| Crystal | Space group | System | Functional | Remark | Result |
|---|---|---|---|---|---|
| ordered In0.8Ga0.2N | R3m | - | PBEsol | - | Voigt–Reuss–Hill shear modulus 56.90 GPa; E_VRH 150.5 GPa; C11 231.7 GPa; C12 99.80 GPa; C13 85.46 GPa; C33 271.4 GPa |
| ScLuB2O6 | R-3 | - | HSE06+BSE | doubtful | ground-state direct-exciton binding energy 0.981 eV; lowest optically allowed excitonic transition energy 5.606 eV; refractive index at λ = 589 nm from the Bethe–Salpeter equation 1.916 |
| ordered Ga0.75Al0.25P | Pmm2 | - | r2SCAN | - | formation energy from the elements -0.6 eV atom⁻¹ |
| TiNH | F-43m | [001]–[110] shear strain: +4.5% | HSE03 | without LO-TO splitting | ω_max(Γ) 1255 cm⁻¹ |
| Heusler InPd2Gd | - | biaxially strained by -1% in the (001) plane | HSE06 | without LO-TO splitting | ω_max(Γ) 140 cm⁻¹ |
| PtZrS3Te | P3m1 | - | rVV10 | - | C44 12.26 GPa; Hill-averaged Poisson ratio 0.257 |
| Na2Li2ZrO4 | C2/m | - | HSE06 | - | theoretical E_gap 5.1 eV |
| Ga3Ni4Mn | R-3m | - | PET-OMat-S (machine-learned potential) | - | lowest zone-centre optic mode frequency (negative when imaginary) 81.78 cm⁻¹ |
| BiCdSrNa | F-43m | - | vdW-DF2 | - | K0 23 GPa |
| AlZnPdRh | P4mm | - | PET-OMat-S (machine-learned potential) | - | formation energy from the elements -0.8 eV atom⁻¹ |
| GaNbO4 | P21212 | - | PBEsol | - | effective mass of electrons 1.03 m_e |
| NiCuIn | Amm2 | - | r2SCAN | - | electronic density of states near the Fermi level (within about 0.2 eV) 0.415 states/eV per atom |
| Fe4GaZn | P-1 | - | HSEsol | - | net magnetic moment μ 1.7 μ_B/atom |
| SnPb3S4 | C2/m | biaxially strained by +1.5% in the (001) plane | optPBE-vdW | - | E_strain 3.621 meV atom⁻¹; average in-plane stress (tensile positive) 1.467 GPa |
| SbInSe2Te | Cm | - | LDA | doubtful: it includes the strain energy of another functional's geometry | formation energy from the elements -0.3 eV atom⁻¹ |
| AlV2 | Cmcm | biaxially strained by +3% in the (010) plane | PET-MAD-S 1.6 (machine-learned potential) | - | E_strain 10.67 meV atom⁻¹; average in-plane stress (tensile positive) 4.254 GPa |